DFT results

rutile TiO2 (P42/mnm), Os on Ti's site, charge +3, spin 1/2, about D2h symmetry, nucleus: Ti with 6 O at 1.91 to 2.09 Å, 3.64 Å from the atom with the most spin, mean of 4 alike by HSE06 (remark: not checked against measurements; the sign means little, as η is near 1) => ⁴⁷Ti quadrupolar coupling constant -24.0 MHz, η$_{EFG}$ 0.92